Calculated properties

Within r2SCAN, hexagonal CuIn (P6/mmm) is found to have a real relative permittivity (n² − k²) at 633 nm of -13 and an ε″(633 nm) of 24.